{"formula": "HNEt2 adsorbed on fluorinated monoclinic HfO2(-111), with 18.3 F per nm²", "case": "coverage 0.76 per nm², intact", "xc": "rev-vdW-DF2//r2SCAN+rVV10", "remark": "not checked against measurements; the surface is metastable, as it has a lower form; a bond of the surface opens", "adsorption energy, negative when adsorption is favourable [eV]": -1.12}
{"formula": "bare Ir(111)", "case": "reaction MoF6 → MoF5* + F* (dissociative adsorption), 1.02 nm² cell", "xc": "r2SCAN+rVV10", "remark": "other bonds change too", "Bader partial charge of the reacting molybdenum atom at the transition state [e]": 2.59, "Bader partial charge of the reacting fluorine atom at the transition state [e]": -0.62}
{"formula": "Rh (rhodium metal)", "sg": "Fm3̄m", "case": "slip by 1/6[112̄] on the (111) plane, under 2% compressive biaxial strain in the plane", "xc": "PBEsol on r2SCAN geometries", "remark": "not checked against measurements", "unstable stacking energy, atoms relaxed only perpendicular to the fault plane [mJ/m²]": 523, "generalized stacking fault energy (GSFE) at the end of the slip path, relaxed only normal to the fault plane [mJ/m²]": 240}
{"formula": "isolated neutral Cd–Hg atom pair", "case": "lowest electronic state found, classical scattering by the repulsive part of the potential, by centre-of-mass energy", "xc": "scalar-relativistic r2SCAN", "remark": "not checked against measurements", "momentum-transfer cross section at 100 eV [Å²]": 5.86, "momentum-transfer cross section at 300 eV [Å²]": 3.81, "momentum-transfer cross section at 1000 eV [Å²]": 2.18, "momentum-transfer cross section at 3000 eV [Å²]": 1.23}